Computed values

We ran r²SCAN with a full core hole on a hydroxyl's O at interstitial H (charge +1) in a-Ga2O3 (remark: such values missed their lab check; a learned potential made the glass; some sites include a lasting rearrangement of the glass) and found that its centre of gravity of the oxygen K-edge absorption spectrum over 528–548 eV, with 1 eV broadening and calibration to the measured peak of ZnO, averaged across 31 sites is 539.70 eV, its lowest O K-edge XAS centroid among 31 sites (528–548 eV window, 1 eV broadening, aligned to the experimental peak of ZnO) is 539.18 eV, its O K-edge absorption centroid (528–548 eV, 1 eV broadening, calibrated to the measured ZnO peak, maximum over 31 sites) is 540.16 eV, its 1σ spread of the O K-edge absorption centroid over 31 sites is 0.24 eV, its center of gravity of the O K-edge absorption from 528 to 548 eV (mean of the 26 sites coordinated to 2 Ga, 1 eV broadening, energy scale calibrated to the measured ZnO peak) is 539.70 eV and its center of gravity of the O K-edge absorption from 528 to 548 eV (mean of the 5 sites coordinated to 3 Ga, 1 eV broadening, energy scale calibrated to the measured ZnO peak) is 539.70 eV.

When a hydroxyl's O at interstitial H (charge +1) in InGaZnO4 in a low-density amorphous state at 5.24 g/cm³ is calculated with r²SCAN with half a core hole (remark: such values missed their lab check; a learned potential made the glass; some sites aren't minima in HSE06; some sites include a lasting rearrangement of the glass), the mean O K-edge absorption centroid energy of the 5 O atoms bonded to 1 In and 1 Ga (window 528–548 eV, broadening 1 eV, energy scale calibrated to the measured peak of ZnO) is 540.29 eV, the E_centroid (O K-edge XAS, 528–548 eV, 1 eV broadening, calibrated to expt. ZnO peak, avg. of the 3 sites bonded to 1 In + 1 Ga + 1 Zn) is 540.11 eV, the center of gravity of the O K-edge absorption from 528 to 548 eV (mean of the 3 sites coordinated to 3 Zn, 1 eV broadening, energy scale calibrated to the measured ZnO peak) is 540.06 eV, the site-averaged O K-edge onset shift ΔE_onset (36 sites, relative to the same atom in the defect-free cell) is 2.23 eV and the change in onset energy of an atom's O K-edge absorption on introducing the defect, lowest of 36 sites is 1.42 eV.